Calculated properties

* rutile SnO2 (space group P42/mnm), Sc on Sn's site, charge +1, spin 1, about C2v symmetry, nucleus: Sn with 6 O at 2.04 to 2.09 Å, 4.81 Å from the atom with the most spin, mean of 4 alike: PBEsol on HSE06 geometries (remark: not a gapped ground state in this method; the isotropic part lacks core polarization) isotropic ¹¹⁹Sn hyperfine coupling a 16.3 MHz, axial ¹¹⁹Sn hyperfine coupling b (A∥ = a + 2b) -0.10 MHz